{"formula": "vacancy-ordered double perovskite Cs2SnBr6", "sg": "Fm-3m", "xc": "LDA", "ΔHf [eV atom⁻¹]": -1.7}
{"formula": "Ge₂As₂Te₅", "sg": "P3m1", "xc": "revTPSS", "remark": "doubtful: it includes the strain energy of another functional's geometry", "ΔHf [eV atom⁻¹]": 0.0}
{"formula": "Pd₂Co₇Sn₃", "sg": "P3m1", "xc": "PBEsol", "ΔHf [eV atom⁻¹]": 0.0}
{"formula": "ordered Sn₀.₂₅Ge₀.₇₅O₂", "sg": "C2", "xc": "PBEsol", "ΔHf [eV atom⁻¹]": -1.6}
{"formula": "LuNbO₄", "sg": "P2₁", "xc": "WC", "remark": "doubtful: it includes the strain energy of another functional's geometry", "ΔHf [eV atom⁻¹]": -3.1}
{"formula": "marcasite-type FeSe2", "sg": "Pnnm", "xc": "r²SCAN", "remark": "doubtful: it includes the strain energy of another functional's geometry", "ΔHf [eV atom⁻¹]": -0.3, "experiment": "formation enthalpy -108.7 kJ/mol (298 K)"}
{"formula": "Zr₃S", "sg": "R3̄c", "xc": "PBEsol", "ΔHf [eV atom⁻¹]": -0.8}
{"formula": "ZrSiC2", "sg": "P63mc", "xc": "MACE-MPA-0 (machine-learned potential)", "ΔHf [eV atom⁻¹]": 0.0}
{"formula": "Hf3CN2", "sg": "C2/m", "xc": "AM05", "ΔHf [eV atom⁻¹]": -1.8}
{"formula": "ordered Mg₀.₂Zn₀.₈S", "sg": "R3m", "xc": "SevenNet-l3i5 (machine-learned potential)", "ΔHf [eV atom⁻¹]": -0.9}
{"formula": "Gd5Ga2Al", "sg": "I4/mcm", "xc": "PBE+U", "ΔHf [eV atom⁻¹]": -0.4}
{"formula": "Sn₇C", "sg": "P4̄3m", "xc": "PBE", "ΔHf [eV atom⁻¹]": 0.4}
{"formula": "baddeleyite-type HfO₂", "xc": "revPBE", "remark": "doubtful: it includes the strain energy of another functional's geometry", "ΔHf [eV atom⁻¹]": -3.3, "experiment": "formation enthalpy -1113 kJ/mol, or -3.8457 eV/atom (monoclinic, 298 K)"}
{"formula": "MgGeSi₂P₄", "sg": "I4̄", "xc": "PET-OMat-S (machine-learned potential)", "ΔHf [eV atom⁻¹]": -0.2}
{"formula": "PdNi6AgIn4", "sg": "Pmm2", "xc": "r²SCAN", "ΔHf [eV atom⁻¹]": 0.0}
{"formula": "ordered Hf₀.₂₅Zr₀.₇₅O₂", "sg": "R3̄m", "xc": "LDA", "remark": "doubtful: it includes the strain energy of another functional's geometry", "ΔHf [eV atom⁻¹]": -3.9}
{"formula": "Al₄Sb₃Bi", "sg": "P4̄m2", "xc": "SevenNet-0+D3(BJ) (machine-learned potential)", "ΔHf [eV atom⁻¹]": 0.0}
{"formula": "NdFeP₃", "sg": "Pbcm", "xc": "PBE", "ΔHf [eV atom⁻¹]": -0.8}
{"formula": "Al₃V₃N₈", "sg": "Pm", "xc": "rev-vdW-DF2", "remark": "doubtful: it includes the strain energy of another functional's geometry", "ΔHf [eV atom⁻¹]": -1.1}
{"formula": "Zr10Al3Sb3", "sg": "P-62m", "xc": "PBEsol", "remark": "doubtful: it includes the strain energy of another functional's geometry", "ΔHf [eV atom⁻¹]": -0.6}
{"formula": "WC-type MoN", "xc": "PBE+D2", "ΔHf [eV atom⁻¹]": -0.5, "experiment": "MoN (phase not stated): formation enthalpy -70 kJ/mol, or -0.363 eV/atom"}
{"formula": "MnFeTi4O8", "sg": "F-43m", "xc": "PBE", "remark": "doubtful: it includes the strain energy of another functional's geometry", "ΔHf [eV atom⁻¹]": -2.4}
{"formula": "TaNbO₅", "sg": "Cmmm", "xc": "PBEsol", "ΔHf [eV atom⁻¹]": -2.7}
{"formula": "TiMoSi₂", "sg": "Pmm2", "xc": "SCAN", "ΔHf [eV atom⁻¹]": -0.4}
{"formula": "ZrTaSi₂", "sg": "Pmm2", "xc": "PET-MAD-S 1.6 (machine-learned potential)", "remark": "doubtful: it relaxed to a cell whose proportions differ from the given one's by over 8%", "ΔHf [eV atom⁻¹]": -0.4}
{"formula": "SnPtS₃Se", "case": "sheet", "xc": "r²SCAN", "remark": "doubtful: it includes the strain energy of another functional's geometry", "ΔHf [eV atom⁻¹]": -0.5}
{"formula": "spinel CdGa2O4", "sg": "Fd-3m", "xc": "PBE+D3(BJ)", "remark": "doubtful: it includes the strain energy of another functional's geometry", "ΔHf [eV atom⁻¹]": -1.7, "experiment": "formation enthalpy -324.1 kcal/mol (298 K)"}
{"formula": "NiTe2", "sg": "Pa-3", "xc": "PET-OMat-S (machine-learned potential)", "remark": "doubtful: it includes the strain energy of another functional's geometry", "ΔHf [eV atom⁻¹]": -0.2, "experiment": "NiTe2 (P-3m1): formation enthalpy -21 kcal/mol (298 K)"}
{"formula": "MnCa4S5", "sg": "P-6m2", "xc": "PBE", "ΔHf [eV atom⁻¹]": -1.7}
{"formula": "K₂Fe₂O₃", "sg": "I2₁3", "xc": "PBE+U", "ΔHf [eV atom⁻¹]": -1.5}
{"formula": "NaLaTiNbO₆", "sg": "F4̄3m", "xc": "PBE", "remark": "doubtful: it includes the strain energy of another functional's geometry", "ΔHf [eV atom⁻¹]": -2.9}
{"formula": "2H-CuInO₂", "sg": "P6₃/mmc", "xc": "PBEsol", "ΔHf [eV atom⁻¹]": -1.2}